When a (100) slab of Fe2ZrSi2 [I4/mmm, #139] (5.7 Å thick) is calculated with PET-OMat-S (machine-learned potential), the surface energy is 2.5 J/m2.
When a two-dimensional (2D) nanosheet of alpha-GeSe (3-layer slab) is calculated with rev-vdW-DF2 (remark: doubtful), the electron effective mass is 2.17 m_e.
When a (11-20) slab of CaCN2 [R-3m, #166] (7.4 Å thick) is calculated with SevenNet-0 (machine-learned potential), the surface energy is 0.6 J/m2.
When the (001) surface of AlN [Fm-3m] (4.0 Å film) is calculated with PET-OMat-S (machine-learned potential), the surface energy is 1.3 J/m2.